Simulation summary

With LAK on r²SCAN geometries, we obtain for an In atom (bonded to 6 O at 2.11 to 2.36 Å) in non-crystalline In$_2$O$_3$ (defect-free, quenched sample 2) (remark: such values missed their lab check, which had only other elements; a learned potential made the glass) a QCC C_Q for In-115 of -144 MHz.

Calculations on an In atom (bonded to 5 O and 1 H; to 6 O without the defect; 2.15 Å from the defect) at an O vacancy holding two H (charge 0; as two H on metals; the missing O was bonded to 2 In, 1 Ga and 1 Zn; nearest metals Ga at 1.7 Å, Zn at 2.1 Å, In at 2.5 Å, In at 2.8 Å and Ga at 2.9 Å) in underdense amorphous InGaZnO$_4$ of density 5.53 g/cm³ with LAK on r²SCAN geometries (remark: such values missed their lab check, which had only other elements; a learned potential made the glass) yield a QCC C_Q for In-115 of 142 MHz.

Calculations on an In atom (bonded to 5 O at 2.05 to 2.29 Å) in In-Ga-Zn oxide (amorphous, 2:1:1 metal atomic ratio) (defect-free, quenched sample 3) with r²SCAN with semicore states (remark: such values missed their lab check, which had only other elements; a learned potential made the glass) yield a QCC C_Q for In-115 of 164 MHz.

Calculations on an In atom (bonded to 5 O; to 6 O without the defect; 2.13 Å from the defect) at an O vacancy (charge 0; the missing O was bonded to 4 In; nearest metals In at 1.5 Å, In at 2.1 Å, In at 2.2 Å, In at 2.6 Å and Zn at 3.7 Å) in In-Ga-Zn oxide (amorphous, 5:1:6 metal atomic ratio) with HSE06 on r²SCAN geometries (remark: such values missed their lab check, which had only other elements; a learned potential made the glass) yield a QCC C_Q for In-115 of -195 MHz.

Calculations on an In atom (with a share of the trapped electrons; neighbours O at 2.11, 2.11, 2.26 and 2.42 Å; nearest metal Ga at 2.74 Å; 1.66 Å from the defect) at an O vacancy holding one H (charge -1; as H on metal; the missing O was bonded to 3 In and 1 Ga; nearest metals Ga at 1.3 Å, In at 1.7 Å, In at 2.6 Å, In at 2.6 Å and In at 3.7 Å) in amorphous In-Ga mixed oxide with a molar In-to-Ga ratio of 3:1 with LAK on r²SCAN geometries (remark: such values missed their lab check, which had only other elements; a learned potential made the glass; metals trap two of the electrons, and in HSE06 such forms are almost never as stable as charge +1) yield a QCC C_Q for In-115 of -296 MHz and an asymmetry parameter of the nuclear quadrupole interaction of 0.61.

With LAK on r²SCAN geometries, we obtain for an In atom (bonded to 5 O; 3.60 Å from the defect) at an O vacancy (charge 0; the missing O was bonded to 3 In; nearest metals In at 1.6 Å, In at 2.0 Å, In at 2.3 Å, In at 3.6 Å and In at 3.6 Å) in amorphous In-Zn oxide (In:Zn = 2:1) (remark: such values missed their lab check, which had only other elements; a learned potential made the glass; it may ionize in a larger cell; the sign means little, as η is near 1) a QCC C_Q for In-115 of 175 MHz.

Calculations on an In atom (bonded to 6 O; 2.64 Å from the defect) at an O vacancy (charge 0; the missing O was bonded to 4 In; nearest metals In at 1.7 Å, In at 2.2 Å, In at 2.3 Å, In at 2.6 Å and Zn at 3.1 Å) in amorphous In-Zn mixed oxide with a molar In-to-Zn ratio of 1:1 with LAK on r²SCAN geometries (remark: such values missed their lab check, which had only other elements; a learned potential made the glass; includes a lasting rearrangement of the glass) yield a QCC C_Q for In-115 of -254 MHz.

With r²SCAN with semicore states, we obtain for an In atom (bonded to 6 O at 2.17 to 2.28 Å) in In-Ga-Zn oxide (amorphous, 3:1:2 metal atomic ratio) (defect-free, quenched sample 7) (remark: such values missed their lab check, which had only other elements; a learned potential made the glass) a QCC C_Q for In-115 of -86 MHz.